Calculated properties

InGaZnO₄ (amorphous, low density, 5.53 g/cm³), O atom (bonded to 1 In and 2 Ga; 3.08 Å from the defect) at interstitial H (charge +1; as a hydroxyl; nearest metals Zn at 2.5 Å, Ga at 2.5 Å, Zn at 2.5 Å, Ga at 2.7 Å and Zn at 3.0 Å) | HSE06 on r2SCAN geometries (remark: such values missed their lab check; a learned potential made the glass) | quadrupole coupling C_Q of ¹⁷O 5.71 MHz